PBEsol predicts that monoclinic P21/c Hf0.5Zr0.5O2 with 3.12% anion-site C doping and 3.12% of O sites vacant for charge compensation (fully relaxed, single Hf16Zr16C2O60 SQS) (remark: not checked against measurements) has a shortest edge of the pseudocubic cell of 5.124 Å, a middle edge of the pseudocubic cell of 5.200 Å and a longest edge of the pseudocubic cell of 5.294 Å. r2SCAN+rVV10 gives non-polar orthorhombic (Pbcn) Hf0.5Zr0.5O2 with Ti on 12.5% of the cation sites (clamped to the polar phase's (111) plane at +2% biaxial strain, in its own lowest orientation, one quasi-random Hf14Zr14Ti4O64 cell) (remark: not checked against measurements) a shortest edge of the pseudocubic cell of 4.982 Å, a middle edge of the pseudocubic cell of 5.148 Å and a longest edge of the pseudocubic cell of 5.496 Å. r2SCAN+rVV10 gives polar orthorhombic (Pca21) Hf0.5Zr0.5O2 with Ba on 3.12% of the cation sites and compensating vacancies on 1.56% of the O sites (lattice-matched to the polar phase's (001) plane under +2% biaxial strain, own minimum-energy orientation, cation disorder from a single Zr16Hf15BaO63 SQS) (remark: not checked against measurements) a shortest edge of the pseudocubic cell of 4.991 Å, a middle edge of the pseudocubic cell of 5.143 Å and a longest edge of the pseudocubic cell of 5.377 Å. PBEsol predicts that tetragonal (P42/nmc) Hf0.5Zr0.5O2 with Al on 6.25% of the cation sites and Ta on 6.25% of the cation sites (clamped to the polar phase's (001) plane at 0% biaxial strain, in its own lowest orientation, one quasi-random Hf14Zr14Al2Ta2O64 cell) (remark: not checked against measurements; the tetragonal cell is distorted, and is tetragonal only on average) has a shortest edge of the pseudocubic cell of 4.996 Å, a middle edge of the pseudocubic cell of 5.051 Å and a longest edge of the pseudocubic cell of 5.243 Å. HSE06 predicts that tetragonal (P42/nmc) Hf0.5Zr0.5O2 with Y on 6.25% of the cation sites and W on 3.12% of the cation sites (stress-free, one quasi-random Zr15Hf14Y2WO64 cell) (remark: not checked against measurements) has a shortest edge of the pseudocubic cell of 5.084 Å, a middle edge of the pseudocubic cell of 5.102 Å and a longest edge of the pseudocubic cell of 5.196 Å. r2SCAN+rVV10 predicts that t-phase (P42/nmc) HfO2 with La and Si dopants on 12.5% and 6.25% of the cation sites and compensating vacancies on 3.12% of the O sublattice (fully relaxed, single Hf26La4Si2O62 SQS) (remark: not checked against measurements; the tetragonal cell is distorted, and is tetragonal only on average) has a shortest edge of the pseudocubic cell of 5.122 Å, a middle edge of the pseudocubic cell of 5.169 Å and a longest edge of the pseudocubic cell of 5.176 Å. r2SCAN gives antipolar orthorhombic (Pbca) HfO2 with Y on 6.25% of the cation sites and Nb on 6.25% of the cation sites (clamped to the polar phase's (001) plane at 0% biaxial strain, in its own lowest orientation, one quasi-random Hf28Y2Nb2O64 cell) (remark: not checked against measurements) a shortest edge of the pseudocubic cell of 5.020 Å, a middle edge of the pseudocubic cell of 5.043 Å and a longest edge of the pseudocubic cell of 5.257 Å. r2SCAN predicts that Hf0.5Zr0.5O2 in the antipolar orthorhombic Pbca structure with a non-compensated O vacancy content of 3.12% (per O site) (lattice-matched to the polar phase's (111) plane under 0% biaxial strain, own minimum-energy orientation, cation disorder from a single Hf16Zr16O62 SQS) (remark: not checked against measurements) has a shortest edge of the pseudocubic cell of 5.042 Å, a middle edge of the pseudocubic cell of 5.060 Å and a longest edge of the pseudocubic cell of 5.252 Å. r2SCAN+rVV10 gives antipolar orthorhombic (Pbca) HfO2 with Na on 6.25% of the cation sites and compensating vacancies on 4.69% of the O sites (stress-free, one quasi-random Hf30Na2O61 cell) (remark: not checked against measurements) a shortest edge of the pseudocubic cell of 4.990 Å, a middle edge of the pseudocubic cell of 5.096 Å and a longest edge of the pseudocubic cell of 5.211 Å. PBEsol predicts that the non-polar Pbcn phase of HfO2 with 3.12% of the cations replaced by Ca and 3.12% by W (fully relaxed, single Hf30CaWO64 SQS) (remark: not checked against measurements) has a shortest edge of the pseudocubic cell of 4.906 Å, a middle edge of the pseudocubic cell of 5.207 Å and a longest edge of the pseudocubic cell of 5.723 Å. PBEsol gives polar orthorhombic (Pca21) HfO2 with Ba on 6.25% of the cation sites and compensating vacancies on 3.12% of the O sites (lattice-matched to the polar phase's (001) plane under 0% biaxial strain, own minimum-energy orientation, cation disorder from a single Hf30Ba2O62 SQS) (remark: not checked against measurements) a shortest edge of the pseudocubic cell of 5.016 Å, a middle edge of the pseudocubic cell of 5.101 Å and a longest edge of the pseudocubic cell of 5.273 Å. r2SCAN gives polar orthorhombic (Pca21) Hf0.5Zr0.5O2 with Ga on 12.5% of the cation sites and compensating vacancies on 3.12% of the O sites (clamped to the polar phase's (111) plane at 0% biaxial strain, in its own lowest orientation, one quasi-random Hf14Zr14Ga4O62 cell) (remark: not checked against measurements) a shortest edge of the pseudocubic cell of 5.025 Å, a middle edge of the pseudocubic cell of 5.088 Å and a longest edge of the pseudocubic cell of 5.267 Å. PBEsol gives (Sc, P) co-doped monoclinic HfO2 (P21/c) with 3.12% Sc and 3.12% P on the cation sites (fully relaxed, single Hf30ScPO64 SQS) (remark: not checked against measurements) a shortest edge of the pseudocubic cell of 5.104 Å, a middle edge of the pseudocubic cell of 5.159 Å and a longest edge of the pseudocubic cell of 5.314 Å. PBEsol predicts that polar orthorhombic (Pca21) ZrO2 with Zn on 3.12% of the cation sites and compensating vacancies on 1.56% of the O sites (lattice-matched to the polar phase's (111) plane under -2% biaxial strain, own minimum-energy orientation, cation disorder from a single Zr31ZnO63 SQS) (remark: not checked against measurements) has a shortest edge of the pseudocubic cell of 5.019 Å, a middle edge of the pseudocubic cell of 5.050 Å and a longest edge of the pseudocubic cell of 5.210 Å. LDA predicts that P42/nmc tetragonal HfO2, Sc on 12.5% of cation sites, compensating O vacancies on 3.12% of O sites (lattice-matched to the polar phase's (001) plane under 0% biaxial strain, own minimum-energy orientation, cation disorder from a single Hf28Sc4O62 SQS) (remark: not checked against measurements; the tetragonal cell is distorted, and is tetragonal only on average) has a shortest edge of the pseudocubic cell of 4.986 Å, a middle edge of the pseudocubic cell of 5.010 Å and a longest edge of the pseudocubic cell of 5.154 Å. r2SCAN predicts that antipolar Pbca-HfO2 with 6.25% of the host cations replaced by lanthanum and 6.25% by tantalum (lattice-matched to the polar phase's (001) plane under -2% biaxial strain, own minimum-energy orientation, cation disorder from a single Hf28La2Ta2O64 SQS) (remark: not checked against measurements) has a shortest edge of the pseudocubic cell of 4.968 Å, a middle edge of the pseudocubic cell of 5.168 Å and a longest edge of the pseudocubic cell of 5.258 Å.